Simulation summary

a single Ru adatom on Cu(111) with 0.25 ML Ta substituted into the top layer was studied in r2SCAN+rVV10 (remark: this method missed its lab check on metal adatoms; the adatom is metastable, as it's lower once it enters or rearranges the surface; the added element's arrangement is assumed), where its energy of adsorption from the free atom (negative for stable adsorption) equals -5.315 eV.

a single Ag adatom on Ru(0001) was studied in r2SCAN+rVV10 (remark: this method missed its lab check on metal adatoms; the program warned about an electronic state), where its energy of adsorption from the free atom (negative for stable adsorption) equals -3.012 eV.

a single Ru adatom on W(110) with 0.25 ML Sb substituted into the top layer was studied in r2SCAN+rVV10 (remark: this method missed its lab check on metal adatoms; the adatom is metastable, as it's lower once it enters or rearranges the surface; the adatom is partly embedded, or the surface buckles under it; the added element's arrangement is assumed), where its energy of adsorption from the free atom (negative for stable adsorption) equals -5.809 eV.

Within DFT-PBEsol, a single W adatom on one layer of pseudomorphic Ta on Mo(110) (remark: the same calculation in r2SCAN+rVV10 missed its lab check on metal adatoms; the added element's arrangement is assumed) is found to have an energy of adsorption from the free atom (negative for stable adsorption) of -6.661 eV.